Simulation summary

We ran DD-PBE0 on HSE06 geometries on titanium at the hafnium position in ferroelectric orthorhombic hafnium oxide (spin-1/2 center with charge +1 and roughly C1 symmetry) (remark: a lower, rearranged state exists; the electron may be partly the host's own) and found that its combined contribution of all hafnium atoms to the net spin magnetisation is -0.02 electrons, its combined contribution of all oxygen atoms to the net spin magnetisation is 1.06 electrons and its combined contribution of all titanium atoms to the net spin magnetisation is -0.04 electrons.
We ran r2SCAN on HSE06 geometries on an yttrium–tungsten defect pair (Y_Zr–W_Hf) in ordered Hf0.5Zr0.5O2 [Pc] (polar orthorhombic phase, Hf/Zr in alternating (001) planes, q = -1, S = 1, approx. C1 symmetry) and found that its combined contribution of all hafnium atoms to the net spin magnetisation is 0.03 electrons, its combined contribution of all oxygen atoms to the net spin magnetisation is 0.43 electrons, its combined contribution of all tungsten atoms to the net spin magnetisation is 1.46 electrons, its combined contribution of all yttrium atoms to the net spin magnetisation is 0.00 electrons and its combined contribution of all zirconium atoms to the net spin magnetisation is 0.07 electrons.